Calculated properties

compound, case, method, remark, 0 K thermochemical threshold energy [eV]
dissociative electron attachment to gas-phase AuO yielding O⁻ and Au, -, ωB97M-V//ωB97X-D3(BJ), "not checked against measurements; includes a large, rough spin-orbit shift", 0.69
ion-pair production in the gas phase (e + MnO3 → MnO2⁺ + O⁻ + e), -, PBE0-D3(BJ)//ωB97X-D3(BJ), not checked against measurements; the double hybrid and the other functionals disagree; a ground state's spin is unsure, 12.44
Au⁺ production in the gas phase through e⁻ + AuS → Au⁺ + S + 2e⁻, -, r²SCAN-D4//ωB97X-D3(BJ), "not checked against measurements; includes a large, rough spin-orbit shift", 12.63
gas-phase dissociative ionization e⁻ + InMe(NEt2) → In(NEt2)⁺ + CH3 + 2 e⁻, -, ωB97M-V//ωB97X-D3(BJ), not checked against measurements, 7.53
gas-phase EI fragmentation pathway GeH2FCl + e⁻ → GeH2F + Cl⁺ + 2e⁻, -, ωB97M-V//ωB97X-D3(BJ), not checked against measurements, 17.16
gas-phase ion-pair formation e⁻ + IrCp(NMe3) → Ir(NMe3)⁺ (rearranged) + Cp⁻ + e⁻, -, ωB97M-V//ωB97X-D3(BJ), not checked against measurements, 7.63
the gas-phase dissociative ionization e⁻ + RuCl(NH2) → Ru(NH2)⁺ + Cl + 2 e⁻, -, PBE0-D3(BJ)//ωB97X-D3(BJ), not checked against measurements, 11.38
gas-phase dissociative ionization e⁻ + Ru(CO)4(PMe3) → Ru(CO)3(PMe3)⁺ + CO + 2 e⁻, -, r²SCAN-D4//ωB97X-D3(BJ), not checked against measurements, 8.37
the gas-phase dissociative ionization e⁻ + W(OMe)4 → W(OMe)3⁺ + OCH3 + 2 e⁻, -, B2GP-PLYP-D3(BJ)//ωB97X-D3(BJ), not checked against measurements, 9.49
the gas-phase dissociative ionization e⁻ + TeBr3 → TeBr2⁺ + Br + 2 e⁻, -, ωB97M-V//ωB97X-D3(BJ), not checked against measurements, 9.53
the gas-phase dissociative electron attachment e⁻ + GaCl2(NH3) → GaCl2⁻ + NH3, -, PBE0-D3(BJ)//ωB97X-D3(BJ), not checked against measurements, -2.04
gas-phase ion-pair formation e⁻ + SiH(OMe) → Si(OMe)⁺ + H⁻ + e⁻, -, ωB97M-V//ωB97X-D3(BJ), not checked against measurements, 8.48
gas-phase EI fragmentation pathway SiF3I + e⁻ → SiF2I + F⁺ + 2e⁻, -, CCSD(T)//ωB97X-D3(BJ), not checked against measurements, 24.12
the gas-phase dissociative ionization e⁻ + Ni(CO)3(NCMe) → Ni(CO)3⁺ + MeCN + 2 e⁻, NCMe: acetonitrile, B2GP-PLYP-D3(BJ)//ωB97X-D3(BJ), not checked against measurements; the double hybrid and the other functionals disagree, 10.71
gas-phase dissociative ionization e⁻ + InCl(NMe2) → In(NMe2)⁺ + Cl + 2 e⁻, -, CCSD(T)//ωB97X-D3(BJ), not checked against measurements, 9.27
ion-pair production in the gas phase (e + SiHFBr → SiHBr⁺ + F⁻ + e), -, r²SCAN-D4//ωB97X-D3(BJ), not checked against measurements, 10.82